Computed values

crystal	system	theory	remark	ΔG‡ at 25 °C (maximum rise in G from the reactants or any prior minimum) [kJ mol⁻¹]	log10 of the pseudo-first-order Eyring rate constant per bond in s⁻¹ at 25 °C and 1 mol/L preassociated etchant
Si–O bond-breaking reaction of the SiO$_{2}$ model cluster Si(OH)F$_{2}$-OSi(OH)$_{3}$ with HF and H$_{3}$PO$_{4}$ in water	3 additional explicit water molecules, 1 M preassociated etchant, associative pathway	PBE0-D3(BJ)/SMD//B3LYP-D4	this method missed its lab check	35.6	6.6